Computed values

tetragonal CMo₂PrSi₂ [P4/mmm, #123] was studied in DFT (r2SCAN), where its states at the Fermi level per eV per atom of its element (Pr 5d) equals 0.32, its states at the Fermi level per eV per atom of its element (Mo 4d) equals 0.85, its states at the Fermi level per eV per atom of its element (Si 3p) equals 0.20 and its states at the Fermi level per eV per atom of its element (C 2p) equals 0.20. monoclinic Sc₂Y₃ [C2/c, #15] was studied in DFT (r2SCAN), where its states at the Fermi level per eV per atom of its element (Y 4d) equals 0.81 and its states at the Fermi level per eV per atom of its element (Sc 3d) equals 0.87. tetragonal CaLaSr₂ [P4mm, #99] was studied in DFT (r2SCAN), where its states at the Fermi level per eV per atom of its element (Sr 4d) equals 0.41, its states at the Fermi level per eV per atom of its element (Ca 3d) equals 0.37, its states at the Fermi level per eV per atom of its element (La 5d) equals 1.26 and its states at the Fermi level per eV per atom of its element (La 4f) equals 0.071. monoclinic AgGa₂Zr₂ [C2/m, #12] was studied in DFT (r2SCAN), where its states at the Fermi level per eV per atom of its element (Zr 4d) equals 0.75, its states at the Fermi level per eV per atom of its element (Ag 4d) equals 0.077, its states at the Fermi level per eV per atom of its element (Ga 4s) equals 0.009 and its states at the Fermi level per eV per atom of its element (Ga 4p) equals 0.21. Within DFT (r2SCAN), Ca6AuIn5 [Cmmm] is found to have a states at the Fermi level per eV per atom of its element (Ca 3d) of 0.35, a states at the Fermi level per eV per atom of its element (Au 5d) of 0.054, a states at the Fermi level per eV per atom of its element (In 5s) of 0.047 and a states at the Fermi level per eV per atom of its element (In 5p) of 0.54. Y2IrInC [P4/mmm] was studied in DFT (r2SCAN), where its states at the Fermi level per eV per atom of its element (Y 4d) equals 0.41, its states at the Fermi level per eV per atom of its element (Ir 5d) equals 0.52, its states at the Fermi level per eV per atom of its element (In 5s) equals 0.088, its states at the Fermi level per eV per atom of its element (In 5p) equals 0.43 and its states at the Fermi level per eV per atom of its element (C 2p) equals 0.23. cubic LaPt₄Sr [F4̄3m, #216] was studied in DFT (r2SCAN), where its states at the Fermi level per eV per atom of its element (Sr 4d) equals 0.31, its states at the Fermi level per eV per atom of its element (La 5d) equals 0.66, its states at the Fermi level per eV per atom of its element (La 4f) equals 0.084 and its states at the Fermi level per eV per atom of its element (Pt 5d) equals 0.54. Within DFT (r2SCAN), Zr6PdSb2 [P-62m] is found to have a states at the Fermi level per eV per atom of its element (Zr 4d) of 0.86, a states at the Fermi level per eV per atom of its element (Pd 4d) of 0.16, a states at the Fermi level per eV per atom of its element (Sb 5s) of 0.007 and a states at the Fermi level per eV per atom of its element (Sb 5p) of 0.066. monoclinic Al₃Ta₂ [C2/m, #12] was studied in DFT (r2SCAN), where its states at the Fermi level per eV per atom of its element (Ta 5d) equals 0.62 and its states at the Fermi level per eV per atom of its element (Al 3p) equals 0.16. Within DFT (r2SCAN), tetragonal GaLaRh₂Si [P4/nmm, #129] is found to have a states at the Fermi level per eV per atom of its element (La 5d) of 0.88, a states at the Fermi level per eV per atom of its element (La 4f) of 0.11, a states at the Fermi level per eV per atom of its element (Rh 4d) of 0.50, a states at the Fermi level per eV per atom of its element (Ga 4s) of 0.075, a states at the Fermi level per eV per atom of its element (Ga 4p) of 0.70 and a states at the Fermi level per eV per atom of its element (Si 3p) of 0.36. Within DFT (r2SCAN), triclinic Au₃PdZn [P1̄, #2] is found to have a states at the Fermi level per eV per atom of its element (Pd 4d) of 0.28, a states at the Fermi level per eV per atom of its element (Au 5d) of 0.087 and a states at the Fermi level per eV per atom of its element (Zn 3d) of 0.006. monoclinic La₂Sb₃Sc [C2/m, #12] was studied in r2SCAN+rVV10, where its states at the Fermi level per eV per atom of its element (La 5d) equals 0.13, its states at the Fermi level per eV per atom of its element (La 4f) equals 0.028, its states at the Fermi level per eV per atom of its element (Sc 3d) equals 0.099, its states at the Fermi level per eV per atom of its element (Sb 5s) equals 0.00 and its states at the Fermi level per eV per atom of its element (Sb 5p) equals 0.088.